Computed values

Task: estimate the r2SCAN+rVV10 result for Pd_1 on Pt(100).
Answer: adatom–Pt bond length (shortest) at the most stable site 2.63 angstrom, Δz from the clean surface's topmost atom, at the most stable binding site 1.68 angstrom, net atomic charge from Bader analysis at the most stable site 0.13 e and abs(ms) of the adatom from Hirshfeld partitioning, lowest-energy adsorption site 0.00 μ_B